BLYP run on Cu7Au (P-6m2) finished: density of states within about 0.2 eV of the Fermi level = 0.324 states/eV per atom
DFT-PBEsol run on MnCoNiAu6 (Cm) finished: density of states within about 0.2 eV of the Fermi level = 0.829 states/eV per atom, spin polarisation near the Fermi level = -58.77 %, largest spin moment on one atom = 3.896 μB
DFT (LDA) run on tetragonal YSc4Ru5 (P4/mmm) (remark: doubtful) finished: density of states within about 0.2 eV of the Fermi level = 1.026 states/eV per atom
DFT-PBEsol run on rhombohedral Pd4Ag (R-3m), +1% uniaxial strain along [11-20] (remark: doubtful: the average over energy may be far from the value at the Fermi level itself, and can even change the other way) finished: density of states within about 0.2 eV of the Fermi level = 1.646 states/eV per atom